Simulation summary

Crystal; Symmetry; Theory; Result
BiCo2F9; C2, monoclinic; r²SCAN+U shifted to the HSE06 gap; "onset of direct absorption at 1 per μm 3.35 eV; calculated onset above band gap 0.03 eV; onset of direct absorption at 10 per μm 3.47 eV; direct absorption at 589 nm 0.00 per μm; efficiency of an ideal solar cell 0.5 μm thick by direct absorption 1.8 %"
SrCd2F6; P-31m; r²SCAN shifted to the HSE06 gap; "refractive index at long wavelengths 1.47; electronic permittivity 2.17; refractive index at 589 nm 1.48; birefringence at long wavelengths 0.022; birefringence at 589 nm 0.023; Abbe number 76"